| crystal | method | valence offset (film less substrate) [eV] | conduction offset (film less substrate) [eV] |
|---|---|---|---|
| P41212 TeO2(101) on R-3m RbLaSe2(10-14) | r2SCAN+rVV10 with HSE06 band edges | -1.66 | -0.401 |